First-principles data

formula; space group; case; method; remark; result
In₃Ni₂; P3̄m1; 8 GPa; r2SCAN meta-GGA; -; mean density of states in a window of roughly ±0.2 eV centred on E_F 0.290 states/eV per atom
FeCoPtNi; Pmm2; -1.6% uniaxial strain along [010]; r2SCAN meta-GGA; -; "mean density of states in a window of roughly ±0.2 eV centred on E_F 0.832 states/eV per atom; ⟨v_F⟩ 3.154 10⁵ m/s; spin polarization around the Fermi energy -66.24 %; maximum site-projected spin moment 3.021 μ_B"
TaTiSi₄; Amm2; -; DFT (PBE); -; mean density of states in a window of roughly ±0.2 eV centred on E_F 0.436 states/eV per atom
Hg₃Ca₂Ge; R3̄m; +3% uniaxial deformation along [112̄0]; DFT (PBE); -; "mean density of states in a window of roughly ±0.2 eV centred on E_F 0.498 states/eV per atom; elastic strain energy 2.600 meV/atom; σ (uniaxial, tension positive) 1.033 GPa"
EuAl2; Fd-3m; -; r2SCAN meta-GGA; doubtful; "mean density of states in a window of roughly ±0.2 eV centred on E_F 1.112 states/eV per atom; spin polarization around the Fermi energy 62.93 %"
FeS; P6₃/mmc; -; DFT (PBE); -; "mean density of states in a window of roughly ±0.2 eV centred on E_F 1.045 states/eV per atom; ⟨v_F⟩ 2.565 10⁵ m/s"
AlZn₂LaAs; P4/nmm; -; DFT (PBE); -; mean density of states in a window of roughly ±0.2 eV centred on E_F 0.327 states/eV per atom
MoSnO₄F₂; Pmmm; 6 GPa; r2SCAN meta-GGA; -; mean density of states in a window of roughly ±0.2 eV centred on E_F 0.226 states/eV per atom
NiMnP; P6̄2m; -; DFT-LDA; -; "mean density of states in a window of roughly ±0.2 eV centred on E_F 0.661 states/eV per atom; spin polarization around the Fermi energy -55.98 %; maximum site-projected spin moment 2.089 μ_B"
AlCuNi₆; P4/mmm; -; r2SCAN meta-GGA; -; "mean density of states in a window of roughly ±0.2 eV centred on E_F 0.821 states/eV per atom; spin polarization around the Fermi energy -54.49 %; maximum site-projected spin moment 0.574 μ_B"
Be; P6₃/mmc; -; r2SCAN meta-GGA; -; mean density of states in a window of roughly ±0.2 eV centred on E_F 0.058 states/eV per atom
SrCo2As2; I4/mmm; +2.25% shear strain between [001] and [110]; DFT (PBE); -; "mean density of states in a window of roughly ±0.2 eV centred on E_F 0.685 states/eV per atom; spin polarization around the Fermi energy 28.84 %; maximum site-projected spin moment 0.448 μ_B"
Bi₂GaTl; P4/mmm; -0.8% uniaxial deformation along [100]; DFT (PBE); -; "mean density of states in a window of roughly ±0.2 eV centred on E_F 0.471 states/eV per atom; elastic strain energy 0.142 meV/atom; σ (uniaxial, tension positive) -0.162 GPa"
Heusler InAu₂Lu; -; -; DFT (PBE); -; "mean density of states in a window of roughly ±0.2 eV centred on E_F 0.419 states/eV per atom; ⟨v_F⟩ 9.007 10⁵ m/s"
Fe₅Mn₂; R3̄m; -; DFT-LDA; doubtful; mean density of states in a window of roughly ±0.2 eV centred on E_F 1.720 states/eV per atom
NbMoS₄; P6̄m2; -; DFT-LDA; -; mean density of states in a window of roughly ±0.2 eV centred on E_F 0.434 states/eV per atom
AgIn₃Au₂; R3m; -; DFT (PBEsol); -; mean density of states in a window of roughly ±0.2 eV centred on E_F 0.331 states/eV per atom
AlNbTiC; P6̄m2; (0001) plane strained biaxially by -0.8%; r2SCAN meta-GGA; -; "mean density of states in a window of roughly ±0.2 eV centred on E_F 0.324 states/eV per atom; elastic strain energy 2.248 meV/atom; average in-plane stress (tensile positive) -3.092 GPa"
Ga₂S₂Se; P3̄m1; 1 GPa; RPBE+D3; -; mean density of states in a window of roughly ±0.2 eV centred on E_F 0.408 states/eV per atom
Ti₂ZrHf₂N₅; Imm2; -; vdW-DF-cx; -; mean density of states in a window of roughly ±0.2 eV centred on E_F 0.349 states/eV per atom
NiCo₅Fe₄; P4/mmm; +3% uniaxial deformation along [100]; r2SCAN meta-GGA; -; "mean density of states in a window of roughly ±0.2 eV centred on E_F 0.510 states/eV per atom; spin polarization around the Fermi energy -45.08 %; maximum site-projected spin moment 3.003 μ_B; elastic strain energy 5.389 meV/atom; σ (uniaxial, tension positive) 4.822 GPa"
ZrSiCSn; -; 2D sheet, in the unit cell of PbSiCSn; RPBE; -; mean density of states in a window of roughly ±0.2 eV centred on E_F 1.188 states/eV per atom
4H-Ag; P63/mmc; +1.5% uniaxial strain along [1-100], other dimensions held; r2SCAN meta-GGA; -; "mean density of states in a window of roughly ±0.2 eV centred on E_F 0.261 states/eV per atom; ⟨v_F⟩ 14.23 10⁵ m/s"
Mo₂W; P3̄m1; +3.6% (0001) biaxial strain, out-of-plane dimension fixed; AM05; -; "mean density of states in a window of roughly ±0.2 eV centred on E_F 0.596 states/eV per atom; ⟨v_F⟩ 6.811 10⁵ m/s"
ordered Zr₀.₅Ti₀.₅N; R3̄m; -; LAK; -; "mean density of states in a window of roughly ±0.2 eV centred on E_F 0.392 states/eV per atom; ⟨v_F⟩ 6.776 10⁵ m/s"
W₃GeSi₅; Cm; -1.5% uniaxial deformation along [010]; DFT-LDA; doubtful; mean density of states in a window of roughly ±0.2 eV centred on E_F 0.098 states/eV per atom
layered perovskite Sr2MoO4; I4/mmm; +3% biaxial strain in the (001) plane; rSCAN; -; mean density of states in a window of roughly ±0.2 eV centred on E_F 0.513 states/eV per atom
TaNbWC3; P3m1; -0.75% uniaxial strain along [0001]; r2SCAN meta-GGA; doubtful: the k-mesh, or the interpolation on it, may be too coarse; mean density of states in a window of roughly ±0.2 eV centred on E_F 0.385 states/eV per atom
SnNiCuPd; F4̄3m; -; DFT (PBE); -; "mean density of states in a window of roughly ±0.2 eV centred on E_F 0.492 states/eV per atom; ⟨v_F⟩ 7.131 10⁵ m/s"
Ti2AlN; P63/mmc; +1% biaxial strain in the (10-10) plane; DFT (PBEsol); -; "mean density of states in a window of roughly ±0.2 eV centred on E_F 0.471 states/eV per atom; elastic strain energy 2.934 meV/atom; average in-plane stress (tensile positive) 3.537 GPa"
Nb₃VN₄; R3̄m; 15 GPa; DFT (PBEsol); -; mean density of states in a window of roughly ±0.2 eV centred on E_F 0.547 states/eV per atom
ordered Ta₀.₅Nb₀.₅C; R3̄m; +1.5% uniaxial deformation along [0001]; DFT (PBEsol); -; "mean density of states in a window of roughly ±0.2 eV centred on E_F 0.338 states/eV per atom; ⟨v_F⟩ 7.518 10⁵ m/s; elastic strain energy 3.408 meV/atom; σ (uniaxial, tension positive) 6.739 GPa"